RPBE gives W at the symmetric [1$\bar{2}$10] tilt grain boundary with (20$\bar{2}$1) boundary plane in hcp Ru (one solute per 0.72 nm² of boundary area) (remark: only its sign in r2SCAN was checked against measurements) a Δ(2γ_int) per solute atom in the Rice-Wang model, solute in the as-cleaved position (negative = embrittling) of 0.37 eV.
DFT (PBEsol) gives Si impurity at the Σ5 (310)[001] symmetric tilt grain boundary in face-centered cubic Cu (one solute per 0.81 nm² of boundary area) (remark: only its sign in r2SCAN was checked against measurements) a ΔW$_{sep}$ per solute atom (Rice-Wang), solute at the most stable site of either fracture surface, negative for embrittlement of -0.05 eV.